Formula  System  Method  Remark  Result
the reaction SiH4* → SiH3* + H* on Mo(321) precovered with 1.8 acac per nm²  1.67 nm² cell, acac: acetylacetonate  optB88-vdW//rev-vdW-DF2  the same calculation in rev-vdW-DF2 missed its lab check on clean surfaces' barriers; an adsorbed state may be short-lived; it may split as it lands; the layer has a lower arrangement that the search missed  forward activation barrier from the adsorbed reactant 0.03 eV
the reaction HN(CH3)2* → N(CH3)2* + H* on Al-terminated NiAl(100)  -  rev-vdW-DF2  this method missed its lab check  forward activation barrier from the adsorbed reactant 0.74 eV; apparent activation energy relative to the gas-phase reactant -0.67 eV
the reaction CH3CH2CH2* → CH3CHCH2* + H* on Co/Si-terminated CoSi2(110)  -  rev-vdW-DF2  this method missed its lab check  forward activation barrier from the adsorbed reactant 0.69 eV
surface reaction cyclo[CH$_{2}$CH$_{2}$CHCHCH$_{2}$CHCHCH](ads) → cyclo[CH$_{2}$CHCHCH$_{2}$CHCHCHCH](ads) + H(ads) on Rh(100)  -  RPBE//rev-vdW-DF2  -  forward activation barrier from the adsorbed reactant 0.37 eV